Computed values

r2SCAN+rVV10 run on Ba-W co-doped m-HfO2 (P21/c), 6.25 cat% Ba and 6.25 cat% W, 0 GPa, Hf28Ba2W2O64 quasirandom supercell, single configuration finished: effective CN of Ba = 6.5, mean bond length at Ba sites = 2.498 angstrom, effective CN of Hf = 6.3, mean bond length at Hf sites = 2.116 angstrom, effective CN of W = 5.5, mean bond length at W sites = 1.913 angstrom